Simulation summary

r²SCAN+SOC predicts that a neutral As vacancy in Sc5Pd2As (space group Fmmm) (32-atom cell, from the pure elements) (remark: doubtful: it includes the strain energy of another functional's geometry) has a defect formation energy of 4.26 eV. LDA predicts that a neutral Sc vacancy (14-fold site) in Mg5Sc3 (space group Cmmm) (32-atom cell, Mg-rich) (remark: doubtful: it includes the strain energy of another functional's geometry) has a defect formation energy of 1.12 eV. SevenNet-0 (machine-learned potential) gives a neutral Co-on-B antisite defect (Co_B) in MgCoB (space group P4/nmm, #129) (relative to the pure elements, supercell of 24 atoms) (remark: doubtful: it relaxed to a cell whose proportions differ from the given one's by over 8%) a defect formation energy of 2.12 eV. WC gives neutral H at an interstitial site (H_i) in CrAl8 (space group I4/mmm, #139) (Cr-rich limit, 27-atom supercell) (remark: doubtful: it includes the strain energy of another functional's geometry) a defect formation energy of 0.69 eV. LDA gives neutral Li at an interstitial site (Li_i) in CdSe (space group R3m, #160) (Se-rich limit, 24-atom supercell) (remark: doubtful: it includes the strain energy of another functional's geometry) a defect formation energy of -0.51 eV. PBEsol predicts that a neutral Ga vacancy (site 5 of 5) in SrAg3Ga9 (space group P-1) (26-atom cell, from the pure elements) has a defect formation energy of 0.45 eV. r2SCAN predicts that a neutral Pt vacancy (V_Pt) (5-fold site) in Ca2ZrPt3Ge4 (space group P-4m2, #115) (relative to the pure elements, supercell of 30 atoms) has a defect formation energy of 1.96 eV. PET-OMat-S (machine-learned potential) predicts that a neutral Pt vacancy in La2PtSi2 (space group C2/m) (30-atom cell, from the pure elements) has a defect formation energy of 2.70 eV.